4H-SiC, silicon–fluorine defect pair (Si$_\text{C}$–F$_\text{i}$), on the quasi-cubic site of C, net spin 1 μB at charge +2 and 0 μB at charge +1, in a metastable form at charge +2 by HISS (remark: one charge is never the lowest (negative U)) → mass-weighted lattice relaxation ΔQ between the +2 and +1 charge states 4.66 amu^½ Å, largest shift in atomic position between the relaxed +2 and +1 charge states 0.99 Å